At the r²SCAN+U+rVV10 level, RbTl2VCl5 in Immm shows a largest spin magnetic moment in an atom-centered sphere of 2.44 μB.
According to r2SCAN, Cs2Cu3F12Ti in #14 has a computed lowest direct bandgap of 1.47 eV.